crystal	symmetry	system	method	remark	result
In5AlAs6	P31m, no. 157	-	PET-OMat-S (machine-learned potential)	-	average volume per atom 28.5 Å³/atom
GaS2	P-1, no. 2	2D sheet, number of layers: 1	MGGAC	-	calculated VBM–CBM gap 2.07 eV
Sc5MnCu4 (110)	P4/mmm, no. 123	9.0 Å slab	r2SCAN+rVV10	doubtful	magnetization M 0.26 μ_B/atom
Ag2HgGeSe2Te2	Fmm2, no. 42	-	GGA-PBEsol	-	Voigt–Reuss–Hill shear modulus 13.76 GPa; polycrystalline Young's modulus (Hill) 37.84 GPa; polycrystalline Poisson's ratio ν (Hill average) 0.375; polycrystalline longitudinal elastic wave velocity vl 3.235 km s⁻¹; aggregate shear-wave velocity VS 1.448 km s⁻¹; elastic Debye temperature θD 159.1 K
LiLa2FeO6	R-3	K substituting for La, 1 in 8	PBEsol+DMFT	not the ground state	largest local d moment surviving at long times in the paramagnet 2.711 μ_B; largest instantaneous d-shell magnetic moment 3.012 μ_B
Pt2GaSi	P21/m	(001) surface, 18.7 Å film	HSE	-	average DOS within approximately ±0.2 eV of the Fermi level 0.243 states/eV per atom
Hf3Si (111)	Pm-3m, no. 221	9.7 Å slab	r2SCAN+SOC	-	average DOS within approximately ±0.2 eV of the Fermi level 0.953 states/eV per atom
Ti2ZnAl3	-	(100)-oriented film, around 8 Å in thickness, indices relative to the ordered structure's axes, outermost Al exchanged for Ga	r²SCAN	-	E_vac − EF 4.22 eV
Zr3Ni4Ge2Si2	Immm	-	GGA-PBEsol	-	average DOS within approximately ±0.4 eV of the Fermi level 0.408 states/eV per atom; Voigt–Reuss–Hill shear modulus 109.6 GPa; polycrystalline Young's modulus (Hill) 272.5 GPa; polycrystalline Poisson's ratio ν (Hill average) 0.243; polycrystalline longitudinal elastic wave velocity vl 6.562 km s⁻¹; aggregate shear-wave velocity VS 3.822 km s⁻¹
MgNb2Ir3	P4/mmm, no. 123	neutral Ir-on-Mg antisite, 24-atom simulation cell, with respect to the elemental phases	r2SCAN+SOC	-	defect formation energy 2.06 eV
Au3Zn	P-6m2, no. 187	Zn-site Cd, 1 of 9 replaced	GGA-PBEsol	doubtful	average DOS within approximately ±0.4 eV of the Fermi level 0.387 states/eV per atom
Y2NiZn (110)	P4/mmm, no. 123	12.1 Å slab	HSE	-	E_vac − EF 3.33 eV
CoNi2Zn	P4/mmm	-	PET-OMat-S (machine-learned potential)	-	Voigt–Reuss–Hill shear modulus 76.91 GPa; polycrystalline Young's modulus (Hill) 201.0 GPa; C11 290.1 GPa; C12 80.40 GPa; C13 148.7 GPa; C33 225.1 GPa
KNbO3	Amm2	Mo substituting for Nb, 1 in 6	PET-OMAD-S (machine-learned potential)	-	substitutional energy 2.69 eV
TiSnS3Se	Imm2	-	GGA-PBEsol	without LO-TO splitting	highest Γ-point phonon frequency 357 1/cm
γ-MoC	P-6m2	Pd substituting for Mo, 1 in 18	AM05	doubtful: it includes the strain energy of another functional's geometry	substitutional energy 3.32 eV
Cu3AgNb4O12	P1, no. 1	-	r²SCAN	-	formation energy -2.13 eV/atom
Ti6Bi2P	-	(10-10)-oriented film, around 12 Å in thickness, indices relative to the ordered structure's axes, outermost Ti exchanged for Sc	DFT-LDA	-	magnetization M 0.00 μ_B/atom
Cs3La3TeS5	Cm, no. 8	-	GGA-PBEsol	-	average volume per atom 33.2 Å³/atom
Ta2Pt	I4/mmm, no. 139	-	EAM (force field)	doubtful: it relaxed to a cell whose proportions differ from the given one's by over 8%	C11 344.8 GPa; C12 69.08 GPa; C13 151.1 GPa; C33 226.7 GPa; C44 40.28 GPa
2H-WS2	P63/mmc, no. 194	2D sheet, number of layers: 1	r2SCAN+D3(BJ)	-	electron effective mass 0.30 m0
HfTi3O8	Immm, no. 71	-	PBE0	-	average volume per atom 10.9 Å³/atom
Co3Cu	P3m1	-	BEEF-vdW	doubtful: it includes the strain energy of another functional's geometry	formation energy 0.08 eV/atom
Ti5FeN6	C2/m	(010) surface, 8.9 Å film	r²SCAN	not the ground state	average DOS within approximately ±0.2 eV of the Fermi level 0.328 states/eV per atom; degree of spin polarisation around EF 6.44 %; highest spin magnetic moment among all atomic sites 3.260 μ_B